Compound; Symmetry; System; Method; P-wave modulus (AMSET input) [GPa]
monoclinic Ba3P14; P2_1/c, no. 14; -; strained cells' stresses (r2SCAN); 41
scheelite SrWO4; I4_1/a, no. 88; -; strained cells' stresses (r2SCAN); 121
chalcopyrite ZnSiAs2; -; temperature: 300, carriers: electrons, doping: 19; r2SCAN meta-GGA; 142
Al2GeTe; I-42d; -; strained cells' stresses (r2SCAN+rVV10); 101
Cu2InGaTe4; I-4; temperature: 600, bands: hse06, carriers: holes, doping: 19; strained cells' stresses (r2SCAN); 81
cubic ordered GaAs0.875P0.125; F-43m, no. 216; -; strained cells' stresses (r2SCAN); 139
tetragonal Ga2SiS; I-42d, no. 122; -; strained cells' stresses (r2SCAN); 123
baddeleyite (ZrO2); -; -; strained cells' stresses (r2SCAN); 312
orthorhombic In4Se3; Pnnm, no. 58; temperature: 600, carriers: electrons, doping: 19; strained cells' stresses (r2SCAN+rVV10); 58
tetragonal CuGa2AsTe2; I-4m2, no. 119; -; strained cells' stresses (r2SCAN+rVV10); 115
tetragonal ordered ZnTe0.5Se0.5; I-42d, no. 122; -; strained cells' stresses (r2SCAN); 94
orthorhombic RuGa2; Fddd, no. 70; temperature: 600, bands: hse06, carriers: holes, doping: 19; strained cells' stresses (r2SCAN+rVV10); 324
tetragonal MgSnP2; I-42d, no. 122; -; strained cells' stresses (r2SCAN); 102
monoclinic CdSbS2Br; C2/m, no. 12; -; strained cells' stresses (r2SCAN+rVV10); 69
rhombohedral ordered ZnTe0.25Se0.75; R3m, no. 160; -; strained cells' stresses (r2SCAN+rVV10); 101
monoclinic Ga2Te2S; Cc, no. 9; -; strained cells' stresses (r2SCAN+rVV10); 56